First-principles data

formula, space group, case, functional, remark, substitution energy [eV]
Mg2SiO4, Cmc21, "Ca substituting for Mg (4-fold site), 1 in 12", r²SCAN, doubtful, -0.29